First-principles data

Crystal; Symmetry; Functional; Bulk modulus B0 [GPa]
Pt2CuAl; I4/mmm; DFT-r2SCAN; 220
NbPtSi; P6_3mc; PET-OMat-S (machine-learned potential); 184
AgF6Te; Fm-3m; PET-MAD-S 1.6 (machine-learned potential); 41
pyrite-type MgTe2; -; PET-OMAD-S (machine-learned potential); 41